Task: estimate the RPBE result for the Σ57 (774)[1-10] symmetric tilt grain boundary in bcc W (remark: the same calculation in r2SCAN missed its lab check).
Answer: grain boundary energy per unit area 2.610 J m⁻²

Q: What does PBEsol give for the Σ51 (117)[1-10] symmetric tilt grain boundary in rock-salt ZrN (remark: not checked against measurements)?
A: The grain boundary energy per unit area is 2.669 J m⁻².

Q: What does r2SCAN give for the Σ5 (430)/(100)[001] asymmetric tilt grain boundary in CsCl-type NiAl (remark: not checked against measurements)?
A: The grain boundary energy per unit area is 1.351 J m⁻² and the interfacial excess volume per unit area is 0.43 angstrom.

Q: What does PBEsol give for the (20-25) twin boundary in TaN of WC structure type (remark: not checked against measurements)?
A: The grain boundary energy per unit area is 2.229 J m⁻².

Q: What does HSE06 give for the Σ = 3 (22-1)/(001) asymmetrical tilt boundary about [1-10] in carbon with the diamond cubic structure (remark: not checked against measurements; a lower structure may exist)?
A: The grain boundary energy per unit area is 3.766 J m⁻².

Task: estimate the RPBE result for the Σ17 (410)[001] symmetric tilt grain boundary in L12 Al3Sc (remark: not checked against measurements).
Answer: grain boundary energy per unit area 0.767 J m⁻²

Q: What does RPBE give for Σ3 (11 11 -1)/(115)[1-10] asymmetric tilt grain boundary in fcc Cu (remark: the same calculation in r2SCAN missed its lab check; may depend on the cell's size)?
A: The grain boundary energy per unit area is 0.400 J m⁻².

Task: estimate the RPBE result for the Σ35 (513)[11-2] symmetric tilt grain boundary in fluorite CoSi2 (remark: not checked against measurements; may include another fault beside the boundary; a lower structure may exist).
Answer: grain boundary energy per unit area 1.010 J m⁻²

Q: What does RPBE give for the (11-24)[1-100] symmetric tilt grain boundary in AlB2-type TiB2 (remark: not checked against measurements; a lower structure may exist)?
A: The grain boundary energy per unit area is 3.262 J m⁻².

Q: What does RPBE give for the asymmetric 48.9° grain boundary (1 -4 0)/(-10 -2 7) (Σ51) in fcc Al (remark: not checked against measurements)?
A: The grain boundary energy per unit area is 0.5 J m⁻².

Q: What does r2SCAN give for the Σ13 (510)[001] symmetric tilt grain boundary in CsCl-type IrAl (remark: not checked against measurements)?
A: The grain boundary energy per unit area is 1.287 J m⁻² and the interfacial excess volume per unit area is 0.44 angstrom.

Task: estimate the PBEsol result for the (-102) twin boundary in m-ZrO2 (remark: not checked against measurements).
Answer: grain boundary energy per unit area 0.855 J m⁻²

Q: What does PBEsol give for the asymmetric 21.8° grain boundary (1 -5 3)/(1 -17 5) (Σ21) in bcc Mo (remark: not checked against measurements)?
A: The grain boundary energy per unit area is 2.07 J m⁻².

Q: What does RPBE give for the asymmetric 53° grain boundary (12 -10 -2 3)/(-4 -6 10 13) in hcp Ru (remark: not checked against measurements)?
A: The grain boundary energy per unit area is 1.87 J m⁻².

Q: What does r2SCAN give for the Σ21 (4-21)[11-2] symmetric tilt grain boundary in fcc Ir (remark: this method missed its lab check)?
A: The grain boundary energy per unit area is 1.758 J m⁻² and the interfacial excess volume per unit area is 0.35 angstrom.

Q: What does PBEsol give for the Σ13 (31-40)[0001] symmetric tilt grain boundary in hcp Os (remark: the same calculation in r2SCAN missed its lab check)?
A: The grain boundary energy per unit area is 2.530 J m⁻².

Q: What does r2SCAN give for the Σ31 (651)[-111] symmetric tilt grain boundary in CsCl-type RhAl (remark: not checked against measurements)?
A: The grain boundary energy per unit area is 1.406 J m⁻² and the interfacial excess volume per unit area is 0.33 angstrom.

Task: estimate the r2SCAN result for the Σ9 (114)/[1-10] symmetrical tilt grain boundary of fcc rhodium (remark: this method missed its lab check).
Answer: grain boundary energy per unit area 1.258 J m⁻² and interfacial excess volume per unit area 0.16 angstrom

Q: What does r2SCAN give for the Σ83 (119)[1-10] symmetric tilt grain boundary in rock-salt TiC (remark: not checked against measurements; a lower structure may exist)?
A: The grain boundary energy per unit area is 2.051 J m⁻² and the grain boundary excess volume per unit area is 0.50 angstrom.

Task: estimate the PBEsol result for the β-Ga2O3 twin boundary with twin plane (110) (remark: not checked against measurements; a lower structure may exist).
Answer: grain boundary energy per unit area 1.090 J m⁻²

Q: What does PBEsol give for the (212) twin boundary in m-HfO2 (remark: not checked against measurements)?
A: The grain boundary energy per unit area is 1.492 J m⁻².

Q: What does PBEsol give for the Σ3 (55-4)/(-1-18)[1-10] asymmetric tilt grain boundary in bcc Nb (remark: the same calculation in r2SCAN missed its lab check)?
A: The grain boundary energy per unit area is 0.644 J m⁻².

Q: What does PBEsol give for the Σ13 (431)[-111] symmetric tilt grain boundary in fcc Au (remark: the same calculation in r2SCAN missed its lab check; may depend on the cell's size)?
A: The grain boundary energy per unit area is 0.535 J m⁻².

Task: estimate the HSE06 result for the Σ3 (112)[1-10] symmetric tilt grain boundary in diamond-cubic Si (remark: not checked against measurements; a lower structure may exist).
Answer: grain boundary energy per unit area 0.401 J m⁻²

Task: estimate the RPBE result for an asymmetric grain boundary in FeB-type TiSi with boundary planes (1 -2 4) and (-1 0 1) and a misorientation angle of 78° (remark: not checked against measurements; a lower structure may exist).
Answer: grain boundary energy per unit area 1.37 J m⁻²

Q: What does RPBE give for the (20-25) twin boundary in MoP of WC structure type (remark: not checked against measurements; a lower structure may exist; may depend on the cell's size)?
A: The grain boundary energy per unit area is 1.470 J m⁻².

Task: estimate the RPBE result for the Σ29 (423)[11-2] symmetric tilt grain boundary in bcc Ta (remark: the same calculation in r2SCAN missed its lab check).
Answer: grain boundary energy per unit area 1.251 J m⁻²

Task: estimate the PBEsol result for the WC-type WC (11-20) twin boundary (remark: not checked against measurements).
Answer: grain boundary energy per unit area 2.752 J m⁻²

Q: What does r2SCAN give for the Σ5 (110)/(7-10)[001] asymmetric tilt grain boundary in rock-salt TiN (remark: not checked against measurements)?
A: The grain boundary energy per unit area is 2.018 J m⁻² and the interfacial excess volume per unit area is 0.86 angstrom.

Task: estimate the r2SCAN result for the (10-14)[1-210] symmetric tilt grain boundary in hcp Re (remark: this method missed its lab check).
Answer: grain boundary energy per unit area 1.396 J m⁻² and interfacial excess volume per unit area 0.09 angstrom

Q: What does r2SCAN give for the (120) boundary between twin-related grains of MnP-type NiSi (remark: not checked against measurements)?
A: The grain boundary energy per unit area is 1.195 J m⁻² and the interfacial excess volume per unit area is 0.03 angstrom.

Task: estimate the PBEsol result for the asymmetric 71° grain boundary (1 0 1)/(-4 3 -5) in D022 Al3Ti (remark: not checked against measurements).
Answer: grain boundary energy per unit area 1.38 J m⁻²